Simulation summary

Task: estimate the PET-OMat-S (machine-learned potential) result for Mn substituting for Cu in Mg2AgCuSb2 (R3m) (1 in 4).
Answer: substitutional energy 0.52 eV

Task: estimate the optB88-vdW result for a Sb dopant on a Ge site (SbGe) in B20 RhGe (P2_13, cubic) (1/16 substitution) (remark: doubtful: it includes the strain energy of another functional's geometry).
Answer: substitutional energy 0.82 eV

Q: What does DFT-LDA give for an I dopant on a Se site (ISe) in trigonal TeSe (P3_221, trigonal) (+1.6% (0001) epitaxial strain, dopant fraction 1/12)?
A: The substitutional energy is 0.21 eV.

Task: estimate the MACE-MPA-0+D3(BJ) (machine-learned potential) result for Cd substituting for B in BTaO4 (I41/amd) (1 in 6).
Answer: substitutional energy 7.98 eV

Q: What does PET-OMat-S (machine-learned potential) give for a Ge dopant on a Bi site (GeBi) in rhombohedral InCo3BiS2 (R-3m, rhombohedral) (1/4 substitution)?
A: The substitutional energy is -0.33 eV.

Q: What does vdW-DF give for a Ni dopant on a Cu site (NiCu) in orthorhombic AgCuAl6 (Pmmm, orthorhombic) (1/4 substitution) (remark: doubtful: it includes the strain energy of another functional's geometry)?
A: The substitutional energy is -0.58 eV.

Q: What does PBE+D3(BJ) give for a S dopant on a Br site (SBr) in CdI2-type MgBr2 (-0.5% (0001) epitaxial strain, dopant fraction 1/18)?
A: The substitutional energy is 2.50 eV.

Task: estimate the rev-vdW-DF2 result for As substituting for S (site 1 of 4) in Pb5Sn2S4Se3 (C2) (1 in 8).
Answer: substitutional energy 1.57 eV

Q: What does DFT (PBE) give for an I dopant on a Se site (ISe) (site 3 of 4) in monoclinic ordered Mg0.2Zn0.8S0.2Se0.8 (Cm, monoclinic) (1/12 substitution) (remark: doubtful)?
A: The substitutional energy is 1.93 eV.

Task: estimate the DFT (PBEsol) result for Zn substituting for Al in GaAlSb2 (R3m) (1 in 7).
Answer: substitutional energy 0.55 eV

Q: What does PBE+D3(BJ) give for a Bi dopant on a Mo site (BiMo) in molybdenite (MoS2) (P6_3/mmc, hexagonal) (1/8 substitution)?
A: The substitutional energy is 6.31 eV.

Q: What does DFT (PBE) give for an In dopant on a Si site (InSi) in β-MoSi2 (1/18 substitution) (remark: doubtful: it includes the strain energy of another functional's geometry)?
A: The substitutional energy is 2.05 eV.

Q: What does rev-vdW-DF2 give for a Sb dopant on a Mo site (SbMo) (site 1 of 2) in orthorhombic NbWMo2S8 (Pmm2, orthorhombic) (1/4 substitution)?
A: The substitutional energy is 4.67 eV.

Q: What does DFT (PBEsol) give for a Ti dopant on a Fe site (TiFe) in α-BiFeO3 (1/6 substitution)?
A: The substitutional energy is -4.73 eV.

Task: estimate the DFT (PBE) result for Sn substituting for B in In2BAs3 (P3m1) (under +3% of biaxial strain in the (0001) plane (on the ordered crystal's own axes), 1 in 4) (remark: doubtful: the cells may differ in a second way, such as a distortion that only some of them made, so their differences needn't come from the stated change).
Answer: substitutional energy -2.70 eV

Task: estimate the DFT (PBE) result for a Sn dopant on a Pb site (SnPb) in tetragonal PdPb2 (I4/mcm, tetragonal) (1/16 substitution).
Answer: substitutional energy -0.21 eV

Q: What does PBE+D3(BJ) give for a P dopant on a Se site (PSe) (site 2 of 7) in monoclinic TiPt3SSe7 (Pm, monoclinic) (1/14 substitution)?
A: The substitutional energy is 0.28 eV.

Q: What does r2SCAN+D3(BJ) give for a Se dopant on a S site (SeS) (4-fold site) in monoclinic Cs2S3 (Cc, monoclinic) (1/18 substitution) (remark: doubtful: it includes the strain energy of another functional's geometry)?
A: The substitutional energy is 0.12 eV.

Task: estimate the r2SCAN meta-GGA result for a Ga dopant on a Cu site (GaCu) (8-fold site) in orthorhombic ordered CuSe0.5Te0.5 (Pmm2, orthorhombic) (1/16 substitution) (remark: doubtful: it includes the strain energy of another functional's geometry).
Answer: substitutional energy -0.84 eV

Q: What does PET-OMat-S+D3(BJ) (machine-learned potential) give for a Bi dopant on a S site (BiS) (site 7 of 7) in trigonal ordered WS1.75Se0.25 (P3m1, trigonal) (1/21 substitution)?
A: The substitutional energy is 2.52 eV.

Q: What does DFT (PBE) give for substitutional potassium on the rubidium site in C15 RbBi2 (1 in 8)?
A: The substitutional energy is 0.00 eV.

Task: estimate the MACE-MPA-0 (machine-learned potential) result for a Na dopant on an Ag site (NaAg) in chalcopyrite AgGaS2 (I-42d, tetragonal) (1/8 substitution).
Answer: substitutional energy -1.66 eV

Task: estimate the r2SCAN meta-GGA result for a Sr dopant on a Rb site (SrRb) in tetragonal RbZn4As3 (P4/mmm, tetragonal) (1/4 substitution).
Answer: substitutional energy -0.22 eV

Q: What does r2SCAN meta-GGA give for a Ge dopant on an As site (GeAs) (next to 1 Al, 1 As and 2 Ga) in monoclinic ordered Ga0.5Al0.5As (P2/m, monoclinic) (1/16 substitution)?
A: The substitutional energy is 1.13 eV.

Q: What does DFT (PBE) give for an As dopant on a Sn site (AsSn) in rhombohedral Au2In3Sn (R3m, rhombohedral) (1/4 substitution) (remark: doubtful: it includes the strain energy of another functional's geometry)?
A: The substitutional energy is 0.59 eV.

Task: estimate the PW91 result for Cl substituting for S (site 2 of 3) in Sn4S7Se (R3m) (1 in 14) (remark: doubtful: it includes the strain energy of another functional's geometry).
Answer: substitutional energy -0.49 eV

Q: What does MACE-MPA-0 (machine-learned potential) give for an Ir dopant on a Pd site (IrPd) in vacancy-ordered double perovskite Cs2PdI6 (1/4 substitution)?
A: The substitutional energy is 0.26 eV.

Task: estimate the MACE-MPA-0 (machine-learned potential) result for Al substituting for As in ThCr2Si2-type BaRh2As2 (I4/mmm) (1 in 10).
Answer: substitutional energy 0.38 eV

Task: estimate the vdW-DF-C09 result for a Sb dopant on a Sn site (SbSn) in 2H-SnS2 (P-3m1, trigonal) (-1.6% (0001) epitaxial strain, dopant fraction 1/18) (remark: doubtful: it includes the strain energy of another functional's geometry).
Answer: substitutional energy 1.08 eV

Task: estimate the DFT (PBE) result for a Br dopant on a Te site (BrTe) (site 2 of 2) in monoclinic ordered MgS0.75Te0.25 (Pm, monoclinic) (1/4 substitution) (remark: doubtful: it includes the strain energy of another functional's geometry).
Answer: substitutional energy 0.52 eV

Task: estimate the DFT (PBE) result for Ti substituting for Ta in HfTaV4 (F-43m) (1 in 4).
Answer: substitutional energy 0.55 eV

Task: estimate the PBE+D3(BJ) result for a Si dopant on a Sb site (SiSb) in orthorhombic Al3As2Sb (Imm2, orthorhombic) (1/5 substitution) (remark: doubtful: it includes the strain energy of another functional's geometry).
Answer: substitutional energy 1.13 eV